Al(CH3)2Cl adsorbed on Al/Sc-terminated Al3Sc(111) precovered with 2.5 (MeCp) per nm², 2.03 nm² cell; RPBE//rev-vdW-DF2 (remark: the same calculation in rev-vdW-DF2 missed its lab check on clean surfaces; the surface itself rearranges; the layer rearranges into a higher form than its reference, and a lower one may exist; may include a further rebuilding of the surface); Ead (negative = bound): 0.68 eV
adsorbed HI on Ru(0001) with preadsorbed CH3 at 6.9 per nm², simulation cell of 1.02 nm² in the surface plane; RPBE//rev-vdW-DF2 (remark: the same calculation in rev-vdW-DF2 missed its lab check on clean surfaces); Ead (negative = bound): 0.07 eV
GeH4 adsorbed on W(110), with half a layer of O in threefold hollows (2×1), coverage 0.88 per nm², intact; rev-vdW-DF2 (remark: not checked against measurements; at best metastable, as a reacted form is lower in r2SCAN+rVV10); energy of adsorption, negative when adsorption is favorable: -0.38 eV
MoCp(CO)2(NO) adsorbed on Mo(110) precovered with 4.6 NH per nm², 1.75 nm² cell; RPBE//rev-vdW-DF2 (remark: the same calculation in rev-vdW-DF2 missed its lab check on clean surfaces; an adsorbed state may be short-lived); Ead (negative = bound): -2.57 eV
AlH3(N(CH3)3) adsorbed on Al-terminated θ-CuAl2(001) precovered with 3.3 (Cp) per nm², simulation cell of 1.83 nm² in the surface plane; RPBE//rev-vdW-DF2 (remark: the same calculation in rev-vdW-DF2 missed its lab check on clean surfaces; the surface itself rearranges; an adsorbed state may be short-lived; the search may have missed a lower arrangement of the layer); Ead (negative = bound): 0.25 eV
Al(CH3)2Cl on Al/Ni-terminated NiAl(110) with 1.2 iPr-amd nm⁻² preadsorbed, 1.64 nm² cell, iPr-amd: N,N'-diisopropylacetamidinate; optB88-vdW//rev-vdW-DF2 (remark: the same calculation in rev-vdW-DF2 missed its lab check on clean surfaces); Ead (negative = bound): -0.95 eV
TiBr4 on Si-terminated C54 TiSi2(111) with preadsorbed N(CH3)2 (3.7 nm⁻²), simulation cell of 1.36 nm² in the surface plane; r²SCAN+rVV10//rev-vdW-DF2 (remark: the same calculation in rev-vdW-DF2 missed its lab check on clean surfaces; an adsorbed state may be short-lived); Ead (negative = bound): -0.82 eV
CO on the Al/Co-terminated (110) surface of CoAl at an initial AlCl coverage of 5.5 nm⁻², simulation cell of 0.91 nm² in the surface plane; RPBE//rev-vdW-DF2 (remark: the same calculation in rev-vdW-DF2 missed its lab check on clean surfaces); Ead (negative = bound): -1.73 eV; adsorption energy relative to that on the clean surface (positive = destabilized): 0.17 eV
Ti(OiPr)4 adsorbed on a free monolayer of WS2, undissociated, 0.72 molecules/nm²; r²SCAN+rVV10 (remark: not checked against measurements); energy of adsorption, negative when adsorption is favorable: -0.98 eV
RuF5 on Al-precovered (14.9 nm⁻²), Al-terminated RuAl(100), simulation cell of 1.07 nm² in the surface plane; RPBE//rev-vdW-DF2 (remark: the same calculation in rev-vdW-DF2 missed its lab check on clean surfaces; the surface itself rearranges; it may split as it lands; the layer is metastable); Ead (negative = bound): -6.09 eV; adsorption energy relative to that on the clean surface (positive = destabilized): 1.68 eV
adsorbed N2H4 on Rh(111) with preadsorbed CO at 9.9 per nm², simulation cell of 1.01 nm² in the surface plane; rev-vdW-DF2 (remark: this method missed its lab check on clean surfaces); Ead (negative = bound): -2.08 eV; adsorption energy relative to that on the clean surface (positive = destabilized): -0.52 eV
CoCp(CO)2 adsorbed on Ge(100)-(2×1), with one OH and one H on each dimer, and every OH on the same side of the row, coverage 0.78 per nm², intact; rev-vdW-DF2//r²SCAN+rVV10 (remark: not checked against measurements; at best metastable, as a reacted form is lower in r2SCAN+rVV10); energy of adsorption, negative when adsorption is favorable: -0.58 eV
tetrakis(dimethylamido)zirconium on clean Pt(111), undissociated, 0.94 molecules/nm²; rev-vdW-DF2 (remark: the same calculation in r2SCAN+rVV10 missed its lab check); energy of adsorption, negative when adsorption is favorable: -3.60 eV
Zr(NMe2)4 adsorbed on fluorinated anatase TiO2(101), with 5.2 terminal F and 5.2 bridging F per nm², coverage 0.86 per nm², intact; rev-vdW-DF2//r²SCAN+rVV10 (remark: not checked against measurements; the gap nearly closes, so it's sensitive to the cell and method; at best metastable, as a reacted form is lower in r2SCAN+rVV10); energy of adsorption, negative when adsorption is favorable: -1.83 eV
SiMe3(NHSiMe3) adsorbed on GaN(0001), with NH2 on three in four of the top Ga atoms and NH3 on the rest, undissociated, 0.95 molecules/nm²; r²SCAN+rVV10 (remark: not checked against measurements; the slab has an unscreened polarization field); energy of adsorption, negative when adsorption is favorable: -0.60 eV
CF2 on fluorinated α-Al2O3(1-102) with a terminal F coverage of 8.2 nm⁻² and a bridging F coverage of 8.2 nm⁻², undissociated, 0.82 molecules/nm²; r²SCAN+rVV10 (remark: not checked against measurements; the surface is metastable, as it has a lower form; a bond of the surface opens); energy of adsorption, negative when adsorption is favorable: -1.66 eV
MoO2Br2 adsorbed on the CH3-precovered Si-terminated Mo3Si(110) surface (7.4 CH3/nm²), simulation cell of 1.35 nm² in the surface plane; rev-vdW-DF2 (remark: this method missed its lab check on clean surfaces; the surface itself rearranges; the layer rearranges into a higher form than its reference, and a lower one may exist; the layer has a lower arrangement that the search missed); Ead (negative = bound): -0.42 eV
pyridine adsorbed on the clean Au(111) surface, undissociated, 0.86 molecules/nm²; r²SCAN+rVV10 (remark: this method missed its lab check; the real surface's reconstruction is left out); energy of adsorption, negative when adsorption is favorable: -0.87 eV
Al(CH3CH(CH2)CH3)Cl2 adsorbed at the (10-11) face of Ni2Al3 with Al termination; rev-vdW-DF2 (remark: this method missed its lab check); Ead (negative = bound): -2.50 eV; ΔE_form (ref. Al(s), CH4(g), HCl(g), H2(g)): -2.12 eV
Co(CO)3(NO) adsorbed on the Si-terminated CoSi2(111) surface pre-covered by 5.4 I nm⁻², simulation cell of 1.12 nm² in the surface plane; r²SCAN+rVV10//rev-vdW-DF2 (remark: the same calculation in rev-vdW-DF2 missed its lab check on clean surfaces); Ead (negative = bound): -0.42 eV; adsorption energy relative to that on the clean surface (positive = destabilized): 0.04 eV
SiMe3(NMe2) adsorbed on AlN(10-10), with one NH2 on each top Al and one H on each top N, undissociated, 1.08 molecules/nm²; RPBE-D3//r²SCAN+rVV10 (remark: not checked against measurements); energy of adsorption, negative when adsorption is favorable: -0.59 eV
ZrCp(NMe2)3 adsorbed on fluorinated β-Ga2O3(010), with 2.9 terminal F and 8.7 bridging F per nm², undissociated, 0.73 molecules/nm²; HSE06-D3//r²SCAN+rVV10 (remark: not checked against measurements; the surface is metastable, as it has a lower form; a bond of the surface opens); energy of adsorption, negative when adsorption is favorable: -3.34 eV
SiH3OC(CH3)(CHC(CH3)(O)) adsorbed on Ni/Si-terminated NiSi(010) (axes b < a < c); RPBE//rev-vdW-DF2 (remark: the same calculation in rev-vdW-DF2 missed its lab check; a lower, chelated state may have been missed); Ead (negative = bound): -1.01 eV; formation energy ΔEf with respect to gaseous CH4, H2O, SiH4 and H2: 5.19 eV
Al(CH3)ClI on η2-CuAl(001) with mixed Al/Cu termination (cell axes ordered b < c < a); rev-vdW-DF2 (remark: this method missed its lab check); Ead (negative = bound): -2.14 eV; E_f [Al(s)/CH4(g)/HCl(g)/HI(g)/H2(g) references]: -3.55 eV